Computed values

formula; symmetry; functional; remark; result
SrPr2Sc2O7; I4/mmm; DFT-r2SCAN; has imaginary modes; "most imaginary phonon frequency -166 cm-1; highest phonon frequency 790 cm-1; highest longitudinal phonon frequency at gamma 734 cm-1"
Zn₂TiWO₆; No. 146; r2SCAN+U; has imaginary modes; "most imaginary phonon frequency -179 cm-1; highest phonon frequency 736 cm-1; highest longitudinal phonon frequency at gamma 736 cm-1"
Ca₅Ta₄O₁₅; No. 164; DFT-r2SCAN; has imaginary modes; "most imaginary phonon frequency -204 cm-1; highest phonon frequency 943 cm-1"
copper(I) vanadate (Cu₃VO₄); No. 121; DFT-r2SCAN; has imaginary modes; "most imaginary phonon frequency -65 cm-1; highest phonon frequency 768 cm-1; highest longitudinal phonon frequency at gamma 754 cm-1"
Ba₂AlNbS₆; No. 166; DFT-r2SCAN; has imaginary modes; "most imaginary phonon frequency -62 cm-1; highest phonon frequency 439 cm-1"
barium magnesium carbonate (BaMg(CO₃)₂); No. 166; DFT-r2SCAN; has imaginary modes; "most imaginary phonon frequency -69 cm-1; highest phonon frequency 1582 cm-1; highest longitudinal phonon frequency at gamma 1582 cm-1"
BaZnMo₂O₈; No. 164; DFT-r2SCAN; has imaginary modes; "most imaginary phonon frequency -48 cm-1; highest phonon frequency 973 cm-1"
YInMo2O8; P-3m1; r2SCAN+U; has imaginary modes; "most imaginary phonon frequency -65 cm-1; highest phonon frequency 970 cm-1"